Computed values

r2SCAN ΔSCF on r2SCAN+rVV10 geometries gives an F atom (in F5W; bonded to W; one of 5 alike) of reacted WF6 (split into CH3F5W (with CH3 from the slab, with no bond to the surface) and F (on Si)) on CH3-terminated α-cristobalite SiO2(101) (4.9 Si-CH3/nm²) (surface coverage 0.61 nm⁻²) (remark: not checked against measurements; other products may be lower) a core-level F 1s binding-energy shift (relative to F bonded to W in gaseous WF6) of -2.10 eV, an initial-state part of the F 1s shift (relative to F bonded to W in gaseous WF6) of -1.28 eV and a final-state (screening) part of the F 1s shift (relative to F bonded to W in gaseous WF6) of -0.82 eV.

PBEsol ΔSCF on r2SCAN geometries gives a F dopant on an O site paired with the H interstitial in zircon-type hafnium orthosilicate (charge 0, atom: F with 1 Si at 2.10 Å, 2 Hf at 2.17 to 2.25 Å and 6 O at 2.35 to 2.72 Å, part of the defect) (remark: such values missed their lab check, which had only other elements) a core-level F 1s binding-energy shift (relative to F on O's site at charge +1) of -2.92 eV.

HSE06 ΔSCF on r2SCAN+rVV10 geometries predicts that an F atom (bonded to C; one of 5 alike) of intact adsorbed hexafluoroacetylacetone (enol) on ZrO2(-111) (monoclinic, clean surface) (surface coverage 0.75 nm⁻²) (remark: not checked against measurements; at best metastable, as a reacted form is lower) has a core-level F 1s binding-energy shift (relative to F bonded to C in gaseous Hhfac, 1.34 Å from its heavy neighbour) of -1.40 eV.

r2SCAN ΔSCF on r2SCAN+rVV10 geometries gives an F atom (bonded to B) of intact adsorbed BF3 on (0001) face of SiC (4H polytype) bearing one OH per uppermost Si atom (surface coverage 1.02 nm⁻²) (remark: not checked against measurements; an idealized termination) a core-level F 1s binding-energy shift (relative to F bonded to B in gaseous BF3) of -3.81 eV, an initial-state part of the F 1s shift (relative to F bonded to B in gaseous BF3) of -2.19 eV and a final-state (screening) part of the F 1s shift (relative to F bonded to B in gaseous BF3) of -1.62 eV.

PBEsol ΔSCF on r2SCAN+rVV10 geometries gives an F atom (in F3S; bonded to S; one of 3 alike) of reacted SF6 (split into F3S (on Rh) and 3 × F (on Rh)) on clean Rh(111) surface (surface coverage 1.01 nm⁻²) (remark: not checked against measurements; other products may be lower) a core-level F 1s binding-energy shift (relative to F bonded to S in gaseous SF6, after adding the adsorbate-free surface's work function) of -3.69 eV.

PBEsol ΔSCF on r2SCAN+rVV10 geometries predicts that an F atom (bonded to Cl; accepting an H bond from N; one of 3 alike) of intact adsorbed ClF3 on β-Si3N4(0001) with 6.0 NH2 and 6.0 NH per nm² (coverage 0.67 per nm²) (remark: not checked against measurements; at best metastable, as a reacted form is lower; less sure, as electrons probably drifted into a level that the hole pulls down) has a core-level F 1s binding-energy shift (relative to F bonded to Cl in gaseous ClF3, 1.61 Å from its heavy neighbour) of -6.56 eV.

PBEsol ΔSCF on r2SCAN+rVV10 geometries gives an F atom (bonded to W; one of 4 alike) of intact adsorbed WF6 on bare amorphous InGaZnO4 (coverage 0.86 per nm²) (remark: not checked against measurements; one small patch, and a learned potential made the glass; partly dissociated, with a bond stretched by over 18%; a bond of the surface opens; less sure, as electrons probably drifted into a level that the hole pulls down) a core-level F 1s binding-energy shift (relative to F bonded to W in gaseous WF6) of -2.01 eV.

HSE06 ΔSCF on r2SCAN+rVV10 geometries gives an F atom (bonded to S; one of 5 alike) of intact adsorbed SF6 on hydroxylated monoclinic HfO2 (-111) facet with 2.3 terminal OH and 2.3 μ-OH groups per nm² (surface coverage 0.76 nm⁻²) (remark: not checked against measurements; less sure, as electrons probably drifted into a level that the hole pulls down) a core-level F 1s binding-energy shift (relative to F bonded to S in gaseous SF6) of -0.75 eV.

PBEsol ΔSCF on r2SCAN+rVV10 geometries predicts that an F atom (bonded to W, and to Al of the surface; one of 3 alike) of intact adsorbed WF6 on bare AlN(10-10) (coverage 1.08 per nm²) (remark: not checked against measurements; partly dissociated, with a bond stretched by over 18%; at best metastable, as a reacted form is lower; less sure, as electrons probably drifted into a level that the hole pulls down) has a core-level F 1s binding-energy shift (relative to F bonded to W in gaseous WF6) of -2.33 eV.

PBEsol ΔSCF on r2SCAN+rVV10 geometries predicts that an F atom (bonded to Al of the surface; accepting an H bond from O) of reacted F2 (split into 2 × F (on Al)) on amorphous Al2O3 with 7.2 OH per nm² (coverage 0.90 per nm²) (remark: not checked against measurements; one small patch, and a learned potential made the glass; the surface is metastable, as it has a lower form; other products may be lower) has a core-level F 1s binding-energy shift (relative to F bonded to F in gaseous F2) of -5.67 eV.

HSE06 ΔSCF on r2SCAN geometries predicts that a Si dopant on a Ga site paired with the F interstitial in wurtzite gallium(III) nitride (charge 0, atom: F with 1 Si at 1.79 Å, 2 Ga at 2.02 Å and 5 N at 2.21 to 2.34 Å, part of the defect) (remark: such values missed their lab check, which had only other elements) has a core-level F 1s binding-energy shift (relative to F on N's site at charge +2) of -2.37 eV.

HSE06 ΔSCF on r2SCAN geometries gives an Y dopant on a Ca site in fluorite calcium fluoride (charge +1, atom: F with 1 Y at 2.28 Å and 3 Ca at 2.41 to 2.42 Å, 2.3 Å from the defect) (remark: such values missed their lab check, which had only other elements) a core-level F 1s binding-energy shift (relative to the perfect crystal) of 1.00 eV.

r2SCAN ΔSCF gives a F dopant on an O site paired with a Na dopant on a Zn site in wurtzite zinc(II) oxide (charge 0, atom: F with 3 Zn at 2.10 to 2.13 Å and 1 Na at 2.19 Å, part of the defect) (remark: such values missed their lab check, which had only other elements) a core-level F 1s binding-energy shift (relative to F on O's site at charge +1) of -0.39 eV, an initial-state part of the F 1s shift (relative to F on O's site at charge +1) of -0.67 eV and a final-state (screening) part of the F 1s shift (relative to F on O's site at charge +1) of 0.28 eV.

RPBE ΔSCF on r2SCAN+rVV10 geometries predicts that an F atom (bonded to Ti; F-Ti 1.77 Å) of intact adsorbed TiF4 on bare CoSi2(111), ending in a Si-Co-Si trilayer (coverage 0.91 per nm²) (remark: not checked against measurements) has a core-level F 1s binding-energy shift (relative to F bonded to Ti in gaseous TiF4, after adding the adsorbate-free surface's work function) of -3.59 eV.

r2SCAN ΔSCF on r2SCAN+rVV10 geometries predicts that an F atom (in F3S; bonded to S; one of 3 alike) of reacted SF4 (split into F3S (on Ir) and F (on Ir)) on bare Ir(111) (coverage 0.98 per nm²) (remark: not checked against measurements; other products may be lower) has a core-level F 1s binding-energy shift (relative to F bonded to S in gaseous SF4, the mean over its unlike such atoms, after adding the adsorbate-free surface's work function) of -4.23 eV, an initial-state part of the F 1s shift (relative to F bonded to S in gaseous SF4, the mean over its unlike such atoms, after adding the adsorbate-free surface's work function) of -0.85 eV and a final-state (screening) part of the F 1s shift (relative to F bonded to S in gaseous SF4, the mean over its unlike such atoms, after adding the adsorbate-free surface's work function) of -3.38 eV.

RPBE ΔSCF on r2SCAN+rVV10 geometries gives an F atom (bonded to Al of the surface) of reacted SF4 (split into FS (on Ru), F (on Al) and 2 × F (on Al and Ru)) on bare RuAl (110) substrate (surface coverage 1.00 nm⁻²) (remark: not checked against measurements; other products may be lower) a core-level F 1s binding-energy shift (relative to F bonded to S in gaseous SF4, the mean over its unlike such atoms, after adding the adsorbate-free surface's work function) of -5.16 eV.

r2SCAN ΔSCF on r2SCAN+rVV10 geometries gives an F atom (in F4W; bonded to W, and to Mo of the surface; one of 3 alike) of the adsorbed product of the step WF5* → WF4* + F* (earlier: WF6 dissociates at its bond to F) on clean Mo(110) surface (surface coverage 0.89 nm⁻²) (remark: not checked against measurements; the product may have lower forms) a core-level F 1s binding-energy shift (relative to F bonded to W in gaseous WF6, after adding the adsorbate-free surface's work function) of -3.92 eV, an initial-state part of the F 1s shift (relative to F bonded to W in gaseous WF6, after adding the adsorbate-free surface's work function) of -0.99 eV and a final-state (screening) part of the F 1s shift (relative to F bonded to W in gaseous WF6, after adding the adsorbate-free surface's work function) of -2.93 eV.

r2SCAN ΔSCF predicts that F on O's site next to Mg on Hf's site in HfZrO4 (Pc) (polar orthorhombic phase, Hf and Zr in alternate (001) planes, charge -1, on the O site with 2 Hf at 2.04 to 2.13 Å and 1 Zr at 2.17 Å, atom: F with 1 Mg at 2.09 Å, 1 Hf at 2.25 Å, 1 Zr at 2.29 Å and 3 O at 2.52 to 2.68 Å, part of the defect) (remark: such values missed their lab check, which had only other elements) has a core-level F 1s binding-energy shift (relative to F on O's site at charge +1) of -0.88 eV, an initial-state part of the F 1s shift (relative to F on O's site at charge +1) of -0.96 eV and a final-state (screening) part of the F 1s shift (relative to F on O's site at charge +1) of 0.08 eV.

HSE06 ΔSCF on r2SCAN geometries predicts that the F interstitial paired with the O interstitial in germanium-I (at the measured lattice, charge +1, atom: F with 2 Ge at 1.88 to 1.99 Å, part of the defect) (remark: such values missed their lab check, which had only other elements; one k-point can split like atoms by about 0.3 eV) has a core-level F 1s binding-energy shift (relative to interstitial F at charge -1) of 3.82 eV.

r2SCAN ΔSCF on r2SCAN+rVV10 geometries predicts that an F atom (bonded to Ta; F-Ta 1.88 Å; one of 3 alike) of intact adsorbed TaF5 on pristine p(2×2)-reconstructed Si(100) with buckled dimers (surface coverage 0.85 nm⁻²) (remark: not checked against measurements; partly dissociated, with a bond stretched by over 18%; less sure, as electrons probably drifted into a level that the hole pulls down) has a core-level F 1s binding-energy shift (relative to F bonded to Ta in gaseous TaF5, 1.84 Å from its heavy neighbour) of -2.89 eV and a final-state (screening) part of the F 1s shift (relative to F bonded to Ta in gaseous TaF5, 1.84 Å from its heavy neighbour) of -2.19 eV.

r2SCAN ΔSCF on r2SCAN+rVV10 geometries predicts that an F atom (bonded to Al of the surface) of reacted CF3 (split into CF2 (on Ni) and F (on Al)) on bare NiAl (110) substrate (surface coverage 1.08 nm⁻²) (remark: not checked against measurements; other products may be lower) has a core-level F 1s binding-energy shift (relative to F bonded to H in gaseous HF, after adding the adsorbate-free surface's work function) of -6.05 eV, an initial-state part of the F 1s shift (relative to F bonded to H in gaseous HF, after adding the adsorbate-free surface's work function) of -1.41 eV and a final-state (screening) part of the F 1s shift (relative to F bonded to H in gaseous HF, after adding the adsorbate-free surface's work function) of -4.64 eV.

PBEsol ΔSCF on r2SCAN+rVV10 geometries predicts that an F atom (bonded to 3 Ru of the surface) of the adsorbed product of the step WF6 → WF5* + F* on clean Ru(0001) surface (surface coverage 0.99 nm⁻²) (remark: not checked against measurements; the product may have lower forms) has a core-level F 1s binding-energy shift (relative to F bonded to W in gaseous WF6, after adding the adsorbate-free surface's work function) of -4.89 eV.

PBEsol ΔSCF on r2SCAN geometries predicts that F on O's site next to a vacancy of Ga in beta-Ga2O3 (C2/m) (charge -2, on the Ga site with 4 O at 1.84 to 1.87 Å, the Ga site with 4 O at 1.84 to 1.87 Å, the Ga site with 4 O at 1.84 to 1.87 Å and the O site with 3 Ga at 1.84 to 1.94 Å, atom: F with 2 Ga at 1.96 Å and 1 O at 2.55 Å, part of the defect) (remark: such values missed their lab check, which had only other elements) has a core-level F 1s binding-energy shift (relative to F on O's site at charge +1) of -1.86 eV.

PBEsol ΔSCF on r2SCAN+rVV10 geometries predicts that an F atom (in F4S; bonded to S; F-S 1.62 Å) of reacted SF6 (split into F4S (on Co) and 2 × F (on Co)) on clean Co(0001) surface (surface coverage 1.19 nm⁻²) (remark: not checked against measurements; other products may be lower) has a core-level F 1s binding-energy shift (relative to F bonded to S in gaseous SF6, after adding the adsorbate-free surface's work function) of -3.23 eV.

r2SCAN ΔSCF on r2SCAN+rVV10 geometries gives an F atom (bonded to Si, and to Ti of the surface; one of 2 alike) of intact adsorbed SiF4 on bare C54-TiSi2(001) (coverage 0.64 per nm²) (remark: not checked against measurements; the thin slab distorts; the surface is metastable, as it has a lower form; a bond of the surface opens) a core-level F 1s binding-energy shift (relative to F bonded to Si in gaseous SiF4, after adding the adsorbate-free surface's work function) of -4.99 eV, an initial-state part of the F 1s shift (relative to F bonded to Si in gaseous SiF4, after adding the adsorbate-free surface's work function) of -1.24 eV and a final-state (screening) part of the F 1s shift (relative to F bonded to Si in gaseous SiF4, after adding the adsorbate-free surface's work function) of -3.75 eV.

HSE06 ΔSCF on r2SCAN geometries gives the F interstitial in bixbyite indium(III) oxide (Ia-3, no. 206) (charge -1, atom: F with 4 In at 2.23 to 2.44 Å and 6 O at 2.45 to 2.55 Å, part of the defect) (remark: such values missed their lab check, which had only other elements) a core-level F 1s binding-energy shift (relative to F on O's site at charge +1) of -2.19 eV.

HSE06 ΔSCF on r2SCAN+rVV10 geometries predicts that an F atom (bonded to W, and to Mg of the surface; one of 4 alike) of intact adsorbed WF6 on bare MgO (100) substrate (surface coverage 0.71 nm⁻²) (remark: not checked against measurements; a bond of the surface opens; less sure, as electrons probably drifted into a level that the hole pulls down) has a core-level F 1s binding-energy shift (relative to F bonded to W in gaseous WF6) of -2.93 eV.

r2SCAN ΔSCF on r2SCAN+rVV10 geometries gives an F atom (bonded to C, and to Ti of the surface; one of 2 alike) of intact adsorbed CF3COOH on bare TiN (100) substrate (surface coverage 0.86 nm⁻²) (remark: not checked against measurements; at best metastable, as a reacted form is lower) a core-level F 1s binding-energy shift (relative to F bonded to C in gaseous CF3COOH, after adding the adsorbate-free surface's work function) of -2.66 eV, an initial-state part of the F 1s shift (relative to F bonded to C in gaseous CF3COOH, after adding the adsorbate-free surface's work function) of -0.21 eV and a final-state (screening) part of the F 1s shift (relative to F bonded to C in gaseous CF3COOH, after adding the adsorbate-free surface's work function) of -2.45 eV.

HSE06 ΔSCF on r2SCAN+rVV10 geometries predicts that an F atom (bonded to In of the surface) of reacted F2 (split into F (on P) and F (on In)) on bare InP (110) substrate (surface coverage 0.68 nm⁻²) (remark: not checked against measurements; other products may be lower) has a core-level F 1s binding-energy shift (relative to F bonded to F in gaseous F2) of -9.47 eV.

RPBE ΔSCF on r2SCAN+rVV10 geometries predicts that an F atom (bonded to I, and to Cu of the surface; F-I 2.01 Å, F-surface Cu 2.27 Å; one of 2 alike) of intact adsorbed IF5 on bare Cu(111) (coverage 1.14 per nm²) (remark: not checked against measurements; partly dissociated, with a bond stretched by over 18%) has a core-level F 1s binding-energy shift (relative to F bonded to I in gaseous IF5, 1.83 Å from its heavy neighbour, after adding the adsorbate-free surface's work function) of -5.36 eV.

RPBE ΔSCF on r2SCAN+rVV10 geometries gives an F atom (bonded to Si of the surface; one of 3 alike) of reacted NF3 (split into N (on Ni and Si) and 3 × F (on Si)) on clean NiSi(010) (Pnma setting, b the shortest axis) (surface coverage 0.89 nm⁻²) (remark: not checked against measurements; the thin slab distorts; the surface is metastable, as it has a lower form; other products may be lower) a core-level F 1s binding-energy shift (relative to F bonded to N in gaseous NF3, after adding the adsorbate-free surface's work function) of -5.11 eV.